{"compound": "CrHfAs2", "space_group": "P-3m1", "system": "+1% biaxial strain in the (0001) plane", "method": "r2SCAN+SOC", "magnetic moment per atom [μ_B/atom]": 0.0}
{"compound": "Cu2V2C", "space_group": "R-3m, no. 166", "method": "DFT (r2SCAN)", "product of resistivity and electron mean free path along the c direction [10⁻¹⁶ Ω m²]": 11.81}